At the r2SCAN meta-GGA level, trigonal MgZn7O8 [P3m1, No. 156] shows a G-modulus of 43 GPa and a modulus of elasticity of 117 GPa.